First-principles data

1. scandium-doped ZrO2, monoclinic P21/c polymorph, 6.25% cation-site substitution, 1.56% of O sites vacant as compensation, polar-phase (001) in-plane lattice, ε_∥ = 0%, this phase in its lowest-energy epitaxial orientation, single quasirandom Zr30Sc2O63 supercell: r2SCAN+rVV10 (remark: not checked against measurements) average clamped static dielectric constant 19.4, static κ normal to the film at fixed strain, long axis out-of-plane, 2-fold axis in-plane 16.4, direction-averaged optical permittivity 4.86, ε_min^S (static, smallest principal value) 16.2, intermediate principal low-frequency dielectric constant at constant strain, ionic plus electronic 20.7, maximum principal static dielectric constant, strain-clamped 21.2
2. Nd-doped anatase TiO2 with 2 Nd substituting for Ti and 1 oxygen vacancy per 12 formula units, lowest-energy arrangement identified, zero stress, space group P1, ideal anatase setting with a ≤ b, monodomain, clamped (constant-strain) response at 0 K: DFT (PBEsol) (remark: the same calculation in r2SCAN+rVV10 missed its lab check; the anatase cell is partly reconstructed) avg. static dielectric constant κ 28.1, static k-value in the a direction 35.5, static κ along the b axis 27.0, static dielectric constant along c 21.8
3. monoclinic (P21/c) Hf0.5Zr0.5O2 with Ge on 6.25% of the cation sites, clamped to the polar phase's (111) plane at +2% biaxial strain, in its own lowest orientation, one quasi-random Hf15Zr15Ge2O64 cell: r2SCAN meta-GGA (remark: not checked against measurements) average clamped static dielectric constant 20.1, zero-frequency out-of-plane permittivity, strain-clamped, with long axis roughly 55° and twofold axis roughly 55° from the film normal and the normal in the obtuse monoclinic angle 20.5, direction-averaged optical permittivity 4.81, ε_min^S (static, smallest principal value) 16.6, intermediate principal low-frequency dielectric constant at constant strain, ionic plus electronic 21.3, maximum principal static dielectric constant, strain-clamped 22.5
4. t-phase Hf0.5Zr0.5O2 (P42/nmc) with 3.12% Ca (cation-site basis) and 1.56% compensating O vacancies (O-site basis), no applied stress, one SQS realization with cell contents Zr16Hf15CaO63: DFT (PBEsol) (remark: the same calculation in r2SCAN+rVV10 missed its lab check) average clamped static dielectric constant 61.8, ε_min^S (static, smallest principal value) 20.9, intermediate principal low-frequency dielectric constant at constant strain, ionic plus electronic 68.8, maximum principal static dielectric constant, strain-clamped 95.8
5. lutetium-doped ZrO2, monoclinic P21/c polymorph, 6.25% cation-site substitution, 1.56% of O sites vacant as compensation, no applied stress, one SQS realization with cell contents Zr30Lu2O63: r2SCAN meta-GGA average clamped static dielectric constant 19.7, ε_min^S (static, smallest principal value) 16.4, intermediate principal low-frequency dielectric constant at constant strain, ionic plus electronic 20.6, maximum principal static dielectric constant, strain-clamped 22.1
6. tin-doped monoclinic HfO2, S.G. P21/c, 3.12% cation-site doping, 1.56% of O sites vacant and uncompensated, no applied stress, one SQS realization with cell contents Hf31SnO63: DFT-LDA (remark: not checked against measurements) average clamped static dielectric constant 18.2, direction-averaged optical permittivity 5.12, ε_min^S (static, smallest principal value) 14.9, intermediate principal low-frequency dielectric constant at constant strain, ionic plus electronic 19.0, maximum principal static dielectric constant, strain-clamped 20.7
7. P42/nmc Hf0.5Zr0.5O2 containing 3.12 cation% La, 3.12 cation% Gd and compensating vacancies on 1.56% of O sites, no applied stress, one SQS realization with cell contents Hf15Zr15LaGdO63: r2SCAN+rVV10 (remark: this method missed its lab check; the tetragonal cell is distorted, and is tetragonal only on average; the cell is held, and may deform if free; linear only in small fields) average clamped static dielectric constant 37.7, ε_min^S (static, smallest principal value) 21.5, intermediate principal low-frequency dielectric constant at constant strain, ionic plus electronic 40.5, maximum principal static dielectric constant, strain-clamped 51.2
8. t-phase HfO2 (P42/nmc) with 12.5% Eu (cation-site basis) and 3.12% compensating O vacancies (O-site basis), no applied stress, one SQS realization with cell contents Hf28Eu4O62: HSE06 hybrid DFT (remark: the same calculation in r2SCAN+rVV10 missed its lab check; the tetragonal cell is distorted, and is tetragonal only on average) average clamped static dielectric constant 29.4, ε_min^S (static, smallest principal value) 26.4, intermediate principal low-frequency dielectric constant at constant strain, ionic plus electronic 27.4, maximum principal static dielectric constant, strain-clamped 34.6
9. gadolinium-doped HfO2, monoclinic P21/c polymorph, 12.5% cation-site substitution, 3.12% of O sites vacant as compensation, polar-phase (001) in-plane lattice, ε_∥ = +2%, this phase in its lowest-energy epitaxial orientation, single quasirandom Hf28Gd4O62 supercell: r2SCAN meta-GGA (remark: not checked against measurements) average clamped static dielectric constant 17.9, ε_r,⊥ (static, clamped), long axis and twofold axis in the film's plane 19.9, direction-averaged optical permittivity 4.44, ε_min^S (static, smallest principal value) 15.6, intermediate principal low-frequency dielectric constant at constant strain, ionic plus electronic 18.1, maximum principal static dielectric constant, strain-clamped 19.9
10. t-phase HfO2 (P42/nmc) with 3.12% Ca (cation-site basis) and 1.56% compensating O vacancies (O-site basis), polar-phase (111) in-plane lattice, ε_∥ = -3%, this phase in its lowest-energy epitaxial orientation, single quasirandom Hf31CaO63 supercell: DFT (PBEsol) (remark: the same calculation in r2SCAN+rVV10 missed its lab check; the tetragonal cell is distorted, and is tetragonal only on average) average clamped static dielectric constant 24.9, clamped static out-of-plane κ for a fourfold axis about 55° to the film normal 26.5, ε_min^S (static, smallest principal value) 17.1, intermediate principal low-frequency dielectric constant at constant strain, ionic plus electronic 26.6, maximum principal static dielectric constant, strain-clamped 31.1
11. t-phase Hf0.5Zr0.5O2 (P42/nmc) with 9.38% Be (cation-site basis) and 4.69% compensating O vacancies (O-site basis), no applied stress, one SQS realization with cell contents Zr15Hf14Be3O61: DFT (PBEsol) (remark: the same calculation in r2SCAN+rVV10 missed its lab check; the tetragonal cell is distorted, and is tetragonal only on average) average clamped static dielectric constant 33.2, ε_min^S (static, smallest principal value) 24.0, intermediate principal low-frequency dielectric constant at constant strain, ionic plus electronic 33.3, maximum principal static dielectric constant, strain-clamped 42.2
12. SrHfO3 perovskite, coherent (111) film at -2% biaxial strain, one P21/c domain, pseudocubic axes a, b, c from shortest to longest, 0 K, strain held constant: DFT (PBEsol) (remark: not checked against measurements) avg. static dielectric constant κ 26.3, out-of-plane ε(0) 29.8, static k-value in the a direction 26.7, static κ along the b axis 26.0, static dielectric constant along c 26.0
13. perovskite SrTiO3 with 1 Ti replaced by Hf in a supercell of 4 formula units, +2% biaxially strained (110) layer, P1 symmetry, pseudocubic setting with a ≤ b, single domain, fixed cell at 0 K: r2SCAN+rVV10 with PBEsol's Born charges and ε∞ (remark: this method missed its lab check; a very soft mode makes the permittivity uncertain normal to the film; for one orientation of the dopants; the cell is polar, so this may be a frozen ferroelectric's response; omits the quantum motion that keeps real SrTiO3 non-polar) avg. static dielectric constant κ 64.8, out-of-plane ε(0) 71.2, static k-value in the a direction 68.7, static κ along the b axis 79.5, static dielectric constant along c 46.0
14. tetragonal (P42/nmc) ZrO2 with Ce on 12.5% of the cation sites, with the dopants filling adjacent cation planes in turn, normal to the polar phase's c axis, stress-free, Zr28Ce4O64 cell: DFT-LDA (remark: the same calculation in r2SCAN+rVV10 missed its lab check) average clamped static dielectric constant 38.5, ε_min^S (static, smallest principal value) 23.4, intermediate principal low-frequency dielectric constant at constant strain, ionic plus electronic 42.3, maximum principal static dielectric constant, strain-clamped 49.8
15. erbium-doped HfO2, monoclinic P21/c polymorph, 6.25% cation-site substitution, 1.56% of O sites vacant as compensation, no applied stress, one SQS realization with cell contents Hf30Er2O63: DFT (PBEsol) average clamped static dielectric constant 17.9, ε_min^S (static, smallest principal value) 15.1, intermediate principal low-frequency dielectric constant at constant strain, ionic plus electronic 18.4, maximum principal static dielectric constant, strain-clamped 20.2
16. monoclinic (P21/c) HfO2 with Be on 3.12% of the cation sites and compensating vacancies on 1.56% of the O sites, clamped to the polar phase's (001) plane at +2% biaxial strain, in its own lowest orientation, one quasi-random Hf31BeO63 cell: r2SCAN meta-GGA (remark: not checked against measurements) average clamped static dielectric constant 17.4, ε_r,⊥ (static, clamped), long axis and twofold axis in the film's plane 19.4, direction-averaged optical permittivity 4.47, ε_min^S (static, smallest principal value) 14.7, intermediate principal low-frequency dielectric constant at constant strain, ionic plus electronic 18.1, maximum principal static dielectric constant, strain-clamped 19.5
17. polar orthorhombic (Pca21) Hf0.5Zr0.5O2 with Al on 6.25% of the cation sites, Gd on 6.25% of the cation sites and compensating vacancies on 3.12% of the O sites, stress-free, one quasi-random Hf14Zr14Al2Gd2O62 cell: DFT-LDA (remark: linear only in small fields) average clamped static dielectric constant 31.4, static dielectric tensor component ε_11 at fixed strain, with 1 along the long axis a 21.5, low-frequency dielectric constant along [010], clamped cell 28.4, static dielectric constant along the polar c axis at fixed strain 44.2
18. Ce-substituted Pca2₁ ZrO2, 6.25% of cation sites, (001) film, ε_xx = ε_yy = +2%, single SQS cell (Zr30Ce2O64): r2SCAN meta-GGA (remark: not checked against measurements) average clamped static dielectric constant 30.1, static dielectric constant perpendicular to the film plane at constant strain 32.0, direction-averaged optical permittivity 5.15, static dielectric tensor component ε_11 at fixed strain, with 1 along the long axis a 23.6, low-frequency dielectric constant along [010], clamped cell 34.7, static dielectric constant along the polar c axis at fixed strain 32.0
19. monoclinic (P21/c) HfO2 with Sn on 3.12% of the cation sites, stress-free, one quasi-random Hf31SnO64 cell: DFT-LDA average clamped static dielectric constant 17.4, ε_min^S (static, smallest principal value) 14.2, intermediate principal low-frequency dielectric constant at constant strain, ionic plus electronic 18.0, maximum principal static dielectric constant, strain-clamped 20.0
20. O-deficient monoclinic Hf0.25Zr0.75O2 (P21/c) with 1.56% of O sites vacant and uncompensated, no applied stress, one SQS realization with cell contents Zr24Hf8O63: HSE06 hybrid DFT (remark: not checked against measurements) average clamped static dielectric constant 18.6, direction-averaged optical permittivity 4.61, ε_min^S (static, smallest principal value) 15.6, intermediate principal low-frequency dielectric constant at constant strain, ionic plus electronic 19.1, maximum principal static dielectric constant, strain-clamped 21.0
21. monoclinic (P21/c) ZrO2 with B on 12.5% of the cation sites and compensating vacancies on 3.12% of the O sites, stress-free, one quasi-random Zr28B4O62 cell: DFT-LDA average clamped static dielectric constant 17.1, ε_min^S (static, smallest principal value) 15.0, intermediate principal low-frequency dielectric constant at constant strain, ionic plus electronic 17.7, maximum principal static dielectric constant, strain-clamped 18.6
22. Lu-doped polar orthorhombic HfO2 (Pca2₁) with Lu on 6.25% of cation sites and charge-compensating vacancies on 1.56% of O sites, no applied stress, one SQS realization with cell contents Hf30Lu2O63: DFT (PBEsol) average clamped static dielectric constant 22.0, static dielectric tensor component ε_11 at fixed strain, with 1 along the long axis a 19.7, low-frequency dielectric constant along [010], clamped cell 23.9, static dielectric constant along the polar c axis at fixed strain 22.6
23. monoclinic (P21/c) HfO2, clamped to the polar phase's (011) plane at -1% biaxial strain, in its own lowest orientation: DFT (PBEsol) (remark: not checked against measurements) average clamped static dielectric constant 21.8, static permittivity normal to the film (at fixed strain, with its long axis at about 45° to the film's normal, its twofold axis in the film's plane and the normal within its acute angle) 18.5, direction-averaged optical permittivity 4.95, ε_min^S (static, smallest principal value) 16.1, intermediate principal low-frequency dielectric constant at constant strain, ionic plus electronic 22.5, maximum principal static dielectric constant, strain-clamped 26.8
24. Ba,Mo-codoped polar orthorhombic HfO2 (Pca2₁) with 6.25% Ba and 6.25% Mo on the cation sites, no applied stress, one SQS realization with cell contents Hf28Ba2Mo2O64: DFT (PBEsol) average clamped static dielectric constant 29.2, static dielectric tensor component ε_11 at fixed strain, with 1 along the long axis a 23.7, low-frequency dielectric constant along [010], clamped cell 33.3, static dielectric constant along the polar c axis at fixed strain 30.5